{"compound": "Si(100)-(2×1):H (one H per dimer atom)", "system": "reaction Si-H* + InMe2(dmp) → Si-InMe(dmp)* + CH4 (ligand exchange on a hydrogen-ended surface; dmp = 3-dimethylaminopropyl), 1.18 nm² cell", "method": "r2SCAN+rVV10", "remark": "its k-points omit Γ, so the gap may be too wide", "lowest unoccupied level of the slab (after the step, with any gaseous product gone, relative to vacuum) [eV]": -2.67}